| compound | symmetry | system | theory | result |
|---|---|---|---|---|
| C14H4S12 | P21 | -0.8% uniaxial strain along [100] | HSE06+D3 | theoretical minimum direct energy gap 2.191 eV |
| Ca3Mg6Sb2PAs3 | P31m | - | sX-LDA | theoretical minimum direct energy gap 1.664 eV; hole eff. mass (directional harmonic avg.) 0.276 m₀ |
| Ba4Bi2S | I4/mmm | at 1.5 GPa | PBE0 | theoretical minimum direct energy gap 1.617 eV |
| C20H14N2O8 | P-1 | at 2 GPa | HSE06+D3(BJ) | theoretical minimum direct energy gap 2.487 eV |